First-principles data

Crystal	Case	Theory	Remark	Result
amorphous InGaZnO4	O atom (bonded to 1 In, 1 Ga and 2 Zn; 3.33 Å from the defect) at an O vacancy holding one H (charge -1; as H on metal; the missing O was bonded to 2 In, 1 Ga and 1 Zn; nearest metals In at 2.1 Å, Ga at 2.1 Å, Zn at 2.2 Å, In at 2.3 Å and Zn at 3.3 Å)	LAK on r²SCAN geometries	such values missed their lab check; a learned potential made the glass; it may ionize in a larger cell; metals trap two of the electrons, and in HSE06 such forms are almost never as stable as charge +1	¹⁷O quadrupole coupling C_Q (eQV_zz/h) 2.30 MHz
amorphous In-Zn oxide (In:Zn = 1:5)	O atom (bonded to 4 Zn; 3.32 Å from the defect) at interstitial H (charge +1; as a hydroxyl; nearest metals Zn at 2.4 Å, In at 2.8 Å, Zn at 2.8 Å, Zn at 2.8 Å and In at 2.9 Å)	r²SCAN	such values missed their lab check; a learned potential made the glass; includes a lasting rearrangement of the glass	¹⁷O quadrupole coupling C_Q (eQV_zz/h) 1.55 MHz; quadrupolar asymmetry parameter η$_Q$ 0.70
a-In–Ga–Zn–O with cation ratio In:Ga:Zn = 2:1:3	O atom (bonded to 2 In and 2 Zn at 1.97 to 2.36 Å), defect-free, quenched sample 1	r²SCAN	such values missed their lab check; a learned potential made the glass	¹⁷O quadrupole coupling C_Q (eQV_zz/h) 2.60 MHz; quadrupolar asymmetry parameter η$_Q$ 0.66
a-In–Ga–Zn–O with cation ratio In:Ga:Zn = 1:1:2	O atom (bonded to 1 Ga and 3 Zn at 1.91 to 2.03 Å), defect-free, quenched sample 1	r²SCAN	such values missed their lab check; a learned potential made the glass; the sign means little, as η is near 1	¹⁷O quadrupole coupling C_Q (eQV_zz/h) 3.71 MHz; quadrupolar asymmetry parameter η$_Q$ 0.92